DFT results

DD-r2SCAN + one-dimensional multiphonon theory with HSE06 coupling gives a germanium vacancy defect paired with a phosphorus-on-germanium substitution in zinc blende GeSi (No. 216) (alloy with ordered site occupancy, spin-only moment 1 μ_B at charge state 0, 0 μ_B at charge state -1) (remark: the same atoms are lower as another defect; it has rearranged away from the named sites; a lower electronic state was found; one vibration describes it poorly; from an extrapolated curve; other routes probably dominate; such values missed their lab check badly, and real capture can be far faster) a direct multiphonon hole capture cross-section at 300 K, charge state -1 of 1.4e-16 cm².
DD-r2SCAN gives interstitial H next to interstitial O in beta-Ga2O3 (C2/m) (net spin 1 μB at charge 0 and 0 μB at charge -1, in a metastable form at charge -1) (remark: one charge is never the lowest (negative U); the host also self-traps holes; such values missed their lab check) a PL band width W(0 K) for hole capture by the -1 state of 0.52 eV.